Calculated properties

hybrid DFT (HSE06) run on O-site C with added H close to the a-HfO2/a-InGa3Zn2O8 interface, 0.1 Å into the a-HfO2 from interface 1 (remark: one site in one model; this method missed its lab check) finished: isotropic C-13 hyperfine coupling of the atom with the most spin (charge state 0) = 105.7 MHz
rev-vdW-DF2 run on CH3C(O)CHCCH2 adsorbed on Si-terminated PtSi(011) (axes b < a < c) precovered with 15.8 Si per nm², 1.58 nm² cell (remark: the surface itself rearranges; the search may have missed a lower arrangement of the layer) finished: net Bader charge on the adsorbate = -2.62 e, work function change on adsorption = -0.27 eV, highest harmonic wavenumber of the adsorbate = 3059 cm-1
RPBE run on Mn substituting for Ti at the coincidence interface of C54 TiSi2(001) with Ti-terminated TiN(111), one solute atom per 1.38 nm², matched at 7:19 surface cells, rotated by 4.2°, TiN strained by -3.1% and -3.6%, with a the shortest axis and c the longest (remark: the same calculation in r2SCAN missed its lab check; an idealized interface, with no sites tried inside the TiN; the host has moments that may be an artifact; the interface was relaxed in a higher electronic state; the conductor would break within itself first) finished: Rice-Wang change in the work of separation per solute atom (negative if embrittling) (solute on the TiSi2 fracture surface) = -0.08 eV
DFT (r2SCAN) run on h-boron nitride, C substituting for N paired with Si substituting for B, at the measured lattice, charge 0, atom: B with 2 N at 1.44 to 1.47 Å and 1 C at 1.47 Å, 1.5 Å from the defect finished: Bader charge of B (ground state) = 2.13 e, change in the Bader charge of B (from the perfect crystal) = -0.09 e
r²SCAN molecular dynamics run on Si3N4 (trisilicon tetranitride), N primary knock-on atom (PKA), 182-atom β-Si3N4 supercell at 0 K, primary knock-on atom on a threefold axis with 3 Si nearest neighbours, launched roughly 3° off [10-10], 6° from head-on with one of them, on a line missing the Si atom 1.7 Å ahead by 0.2 Å (remark: not checked against measurements; from the kinematics of one head-on collision with a free atom) finished: minimum Xe ion energy to give the threshold recoil (for any lasting damage) = 129 eV, minimum electron energy to give the threshold recoil (for any lasting damage) = 233 keV
DFT (r2SCAN) run on Cu (copper) (Fm-3m, no. 225), ordered S-for-Cu substitution (1 per 16 Cu sites), neutral Cu15S cell of space group Im-3m, uniaxial tension along [110], other stress components relaxed finished: distance between the Cu-S neighbours that the load stretches most (at 8.8% tensile strain) = 2.859 Å, distance between the Cu-S neighbours that the load stretches most (at 10% tensile strain) = 2.894 Å
DFT (r2SCAN) run on a-In–Ga–Zn–O with cation ratio In:Ga:Zn = 1:3:6, O atom (bonded to 1 Ga and 3 Zn; 3.83 Å from the defect) at an O vacancy (charge +2; the missing O was bonded to 1 Ga and 2 Zn; nearest metals Zn at 2.3 Å, Zn at 2.4 Å, Zn at 2.9 Å, Ga at 3.0 Å and Ga at 3.1 Å) (remark: not checked against measurements; a learned potential made the glass; includes a lasting rearrangement of the glass; without the cell's charged background, about 0.2 eV higher per unit of positive charge; with the core hole its sign may differ) finished: initial-state O 1s binding-energy shift (relative to its element's mean in the defect-free film) = 0.05 eV, initial-state O 1s binding-energy shift (relative to the same atom without the defect) = 0.03 eV
rev-vdW-DF2 run on a-InGaZnO4 with 6.9 surface OH sites per nm², band of the C-C stretch of CH3 bonded to C (mixed with the rock of CH3 bonded to C; the lower in wavenumber of 2 such; 2 modes per cell) at the reacting site after the step O-H* + Si(OEt)4 → O-Si(OEt)3* + EtOH, simulation cell of 1.2 nm² (remark: one small patch, and a learned potential made the glass; the product may have lower forms) finished: mean length of the stretching bonds = 1.518 Å
RPBE run on diffusion of Y along the Rh(111)–α-quartz SiO2(0001) coincidence boundary, SiO2 being O-terminated, 13:4 supercell match, relative rotation 13.9°, with the strain (-1.5% and -1.5%) applied to SiO2 (remark: the same calculation in r2SCAN missed its lab check; an idealized interface; metastable, as the host can rebuild around the defect; the defect probably lies lower away from the interface) finished: migration barrier of the Y interstitial or interstitialcy (along [-101]) = 3.23 eV, migration barrier of the Y interstitial or interstitialcy (along [1-21]) = 3.23 eV
LC-ωPBE-D3(BJ)/SMD//B3LYP-D4 run on the aqueous cleavage of the Si-Si bond of Si(OH)3-Si(GeH3)3 (a cluster model of SiGe) by HF2⁻, 3 further explicit waters, etchant at 1 mol/L, associative path (remark: this method missed its lab check; the change with temperature is unreliable) finished: log10 of the Eyring rate per bond in s⁻¹ (80 °C, 1 mol/L of etchant) = 2.4
DFT (r2SCAN) run on rutile SnO2 (P42/mnm), Ga on Sn's site, net spin 1 μB at charge 0 and 0 μB at charge -1 (remark: from an extrapolated curve; such barriers missed their lab check, and real ones can be far lower) finished: classical capture barrier from the configuration-coordinate curves (electron capture at charge 0) = 0.88 eV, Marcus capture barrier (electron capture at charge 0) = 1.35 eV, classical capture barrier from the configuration-coordinate curves (hole capture at charge -1) = 0.02 eV, Marcus capture barrier (hole capture at charge -1) = 0.02 eV
HISS run on substitutional N on an O site near the amorphous SiO2/amorphous InGaZnO4 interface, a-InGaZnO4 side, 2.5 Å from interface 1, local coordination 1 Ga + 1 In + 1 Zn (remark: one site in one model; a metastable level in HSE06; a nearby site is lower; a lower state of another sort isn't counted; includes a wider rearrangement of the stack; not converged with the cell's size; an unsure charge correction; its depth differs with its charge; the same calculation in HSE06 missed its lab check) finished: transition level above valence band of amorphous InGaZnO4 (+5/+4) = 2.33 eV